r2SCAN+rVV10 run on AlN (wurtzite), Zn content 16.7% and Zr content 16.7% of cation sites, (0001) film, +2% biaxial strain, one Al₃₂Zn₈Zr₈N₄₈ SQS finished: mean Born effective charge of Al (perpendicular to c) = 2.65 e, mean Born effective charge of Al (along c) = 2.81 e, mean Born effective charge of Zn (perpendicular to c) = 1.88 e, mean Born effective charge of Zn (along c) = 1.99 e, mean Born effective charge of Zr (perpendicular to c) = 3.89 e, mean Born effective charge of Zr (along c) = 4.43 e
DFT (PBEsol) run on OH-covered monoclinic HfO₂(1̄11) (2.3 terminal OH nm⁻², 2.3 bridging OH nm⁻²), band of the bend of OH bonded to two Hf (the highest in wavenumber of 3 such; one mode per cell) at the reacting site after the step OH* + EtSH → SEt* + H2O, cell covering 1.3 square nanometres (remark: not checked against measurements; the product may have lower forms; rough, from few k-points) finished: infrared intensity (per cell, summed over both in-plane directions) = 100 km/mol
r2SCAN + one-dimensional multiphonon theory with HSE06 coupling run on β-silicon nitride (P6₃/m, No. 176), substitutional Sb on the Si site, net magnetization 1 μB (q = 0), 0 μB (q = -1), metastable geometry for q = -1 (remark: one charge is never the lowest (negative U); other routes probably dominate; such values missed their lab check badly, and real capture can be far faster) finished: direct multiphonon capture cross-section at 300 K (hole capture at charge -1) = 1.6e-20 cm²
r2SCAN+rVV10 run on Si₀.₅Ge₀.₅(100)-2×1 with 1 ML of H (one on every dimer atom), Cl atom (bonded to Ge of the surface) of reacted SOCl2 (split into ClOS (on Si) and Cl (on Ge)), θ = 0.82 nm⁻² (remark: one random arrangement of the alloy; other products may be lower) finished: bond length Cl-Ge (to the surface) = 2.19 Å, height above the adsorbate-free surface's top heavy atom = 2.1 Å
harmonic transition-state theory on rev-vdW-DF2 run on the reaction CH3CH(CH3)CH(CH3)CH3* → CH3CH(CH3)C(CH3)CH3* + H* on Al-terminated RuAl(100) (remark: this method missed its lab check on barriers) finished: log10 of the forward rate constant in s⁻¹ (200 °C) = -5.1, log10 of the forward rate constant in s⁻¹ (300 °C) = -2.2, log10 of the forward rate constant in s⁻¹ (400 °C) = -0.2, log10 of the backward rate constant in s⁻¹ (300 °C, per site at unit coverages) = 0.8, log10 of the reaction probability per collision from the gas (300 °C) = -13.8
r2SCAN+rVV10 run on pristine Cu(111), (cyclopentadienyl)tris(dimethylamido)hafnium adsorbed on a full inhibitor layer of pivalic acid (bound by tBuCOOH → C5H9O2* + ½ H2; 3.4 per nm²), less one molecule per cell,, cell footprint 1.48 nm² (remark: the inhibitors move aside, over an unknown barrier) finished: shortest distance from the molecule's C to the surface's Cu = 2.66 Å, height of the precursor's Hf above the undisturbed layer's top heavy atom = 0.2 Å, net Bader charge of the adsorbed molecule = 0.08 e
harmonic transition-state theory on r2SCAN+rVV10//rev-vdW-DF2 run on reaction Mo(CH2CHCH2)Cp(CO)2* + O* → MoCp(CO)2* + CH2CH(CH2)O* on Mo(110) (remark: the same calculation in rev-vdW-DF2 missed its lab check on barriers; only an estimate, as no saddle converged) finished: log10 of the forward rate constant in s⁻¹ (200 °C, per site at unit coverages) = -1.4, log10 of the forward rate constant in s⁻¹ (300 °C, per site at unit coverages) = 1.3, log10 of the forward rate constant in s⁻¹ (400 °C, per site at unit coverages) = 3.2, log10 of the backward rate constant in s⁻¹ (300 °C, per site at unit coverages) = 5.9
HSE06 hybrid DFT run on alpha-quartz silica (P3₂21, No. 154), substitutional Hg on the Si site, net magnetization 0 μB (q = 0), 1 μB (q = -1), metastable geometry for q = 0 (remark: a lower electronic state was found; such values missed their lab check) finished: emission width at 0 K (electron capture at charge 0) = 0.49 eV, emission width at 0 K (hole capture at charge -1) = 0.49 eV